First-principles data

| compound | symmetry | method | result |
|---|---|---|---|
| Cu5Al2 | Cccm | r2SCAN | states at the Fermi level per eV per atom of its element (Cu 3d) 0.097; states at the Fermi level per eV per atom of its element (Al 3p) 0.43 |
| Ac2NCl3 | Ibam | r²SCAN+rVV10 | formation energy -2.60 eV/atom |
| C6H10O2S | Pnma, No. 62 | r²SCAN+rVV10 shifted to the HSE06 gap | onset of direct absorption at 1 per μm 5.99 eV; computed onset above band gap 0.13 eV; onset of direct absorption at 10 per μm 6.06 eV; direct absorption at 589 nm 0.00 per μm; efficiency of an ideal solar cell 0.5 μm thick by direct absorption 0.0 % |
| NaPdTeO6 | P-31c, No. 163 | r2SCAN | states at the Fermi level per eV per atom of its element (Pd 4d) 0.97; states at the Fermi level per eV per atom of its element (Te 5s) 0.005; states at the Fermi level per eV per atom of its element (Te 5p) 0.025; states at the Fermi level per eV per atom of its element (O 2p) 0.57 |